Calculated properties

a-In-Ga-O (cation ratio In:Ga = 3:1), O atom (bonded to 2 In and 1 Ga; to 1 In and 2 Ga without the defect; 2.55 Å from the defect) at interstitial H (charge +1; as a hydroxyl; nearest metals Ga at 2.5 Å, In at 2.5 Å, Ga at 2.7 Å, In at 2.7 Å and Ga at 3.0 Å) / r²SCAN (remark: such values missed their lab check; a learned potential made the glass; includes a lasting rearrangement of the glass) / ¹⁷O quadrupole coupling C_Q (eQV_zz/h) 5.31 MHz / ηQ 0.56
O vacancy defect near the polar-face SiO2/4H-SiC interface, model no. 3, 0.6 Å into the amorphous SiO2 from interface 2, the C face, (000-1), of 4H-SiC against SiO2, total charge 0, reaction: Si-C + H2O → Si-OH + H-C / RPBE (remark: one path at one site in one model; the bonds that change differ from those named; may include a change elsewhere in the stack; not checked against measurements) / forward activation energy 3.08 eV / reverse barrier 3.18 eV / reaction energy -0.09 eV